First-principles data

With SevenNet-l3i5 (machine-learned potential), we obtain for TiWCN in P3m1 a G_VRH of 147.2 GPa, an E_VRH of 391.0 GPa, a C11 of 623.0 GPa, a C12 of 312.8 GPa, a C13 of 232.1 GPa and a C33 of 617.8 GPa.
Calculations on orthorhombic TiSiO4 in Cmmm with SevenNet-0 (machine-learned potential) yield a G_VRH of 136.3 GPa, an E_VRH of 343.7 GPa, a νH of 0.261, a speed of sound (longitudinal, polycrystalline) of 10.07 km s⁻¹, a shear sound speed (polycrystalline) of 5.728 km s⁻¹ and a Debye temperature derived from elastic moduli of 900.6 K.
With PET-OMat-S (machine-learned potential), we obtain for cubic Cr4ZnCaS8 in F-43m a G_VRH of 19.42 GPa, an E_VRH of 53.69 GPa, a maximum phonon frequency at Γ (simulation cell) of 388.4 cm^-1, a ΔH_mix relative to ZnCr2S4 (Fd-3m) and CaCr2S4 (Fd-3m) of 18.35 meV atom⁻¹, a νH of 0.382 and a speed of sound (longitudinal, polycrystalline) of 5.431 km s⁻¹.
With SevenNet-l3i5+D3(BJ) (machine-learned potential), we obtain for rhombohedral CdCs2SeSO6 in R3m a G_VRH of 16.22 GPa, an E_VRH of 42.33 GPa, a maximum phonon frequency at Γ (simulation cell) of 877.2 cm^-1, a ΔH_mix relative to Cs2CdSe2O6 (R-3m) and Cs2CdS2O6 (R-3m) of 4.320 meV atom⁻¹, a νH of 0.305 and a speed of sound (longitudinal, polycrystalline) of 3.483 km s⁻¹.